Calculated properties

- SrCu<sub>3</sub>Sn<sub>4</sub>O<sub>12</sub> in Im-3: r2SCAN, quasi-harmonic to first order mean linear thermal expansion coefficient at room temperature from r2SCAN 6.0 ×10⁻⁶ K⁻¹, mean linear CTE (300–1000 K, r2SCAN) 7.4 ×10⁻⁶ K⁻¹, thermodynamic Gruneisen parameter γ<sub>th</sub> at room temperature from the r2SCAN meta-GGA 1.23, isochoric temperature derivative of pressure at room temperature from r2SCAN 3.45 MPa/K